Calculated properties

zinc selenide (ZnSe), carbon-for-selenium substitution (C_Se), 6.25% C | r²SCAN (remark: doubtful: the moment doesn't fit the electron count, so bands are partly filled on this k-mesh) | net spin moment of the cell: 0.889 μB | largest spin moment on one atom: 0.288 μB
M-type LuTaO4 (space group C2/c), Pd substituting for Lu, 1 in 4 | r2SCAN+D3(BJ)-ATM | net spin moment of the cell: 1 μB | largest spin moment on one atom: 0.616 μB
kesterite-type Cu2ZnGeTe4, niobium-for-germanium substitution (Nb_Ge), 1 in 4 | PBEsol (remark: doubtful: the moment doesn't fit the electron count, so bands are partly filled on this k-mesh) | net spin moment of the cell: 0.704 μB | largest spin moment on one atom: 0.527 μB
Ga4B3P7 (space group Cm), neutral phosphorus monovacancy (V_P) (site 6 of 7), 42-atom cell | rMS-RPBEl | net spin moment of the cell: 1 μB | largest spin moment on one atom: 0.294 μB
Mg2HfSnO6 (space group R3), neutral magnesium monovacancy (V_Mg) (site 1 of 2), 40-atom cell | PBEsol | net spin moment of the cell: 2 μB | largest spin moment on one atom: 0.249 μB
SrBiFeTiO6 (space group R3), selenium-for-oxygen substitution (Se_O) (next to 1 Fe and 1 Ti), 1 in 24 | TM (remark: not the ground state) | net spin moment of the cell: 18 μB | largest spin moment on one atom: 3.945 μB
sulfur trioxide (SO3) (space group P21/c), niobium-for-sulfur substitution (Nb_S), 1 in 8 | OFR2 | net spin moment of the cell: 1 μB | largest spin moment on one atom: 0.639 μB
ordered K0.5Li0.5Br (space group Cmcm), neutral bromine monovacancy (V_Br) (4-fold site), 32-atom cell | PBEsol | net spin moment of the cell: 1 μB | largest spin moment on one atom: 0.024 μB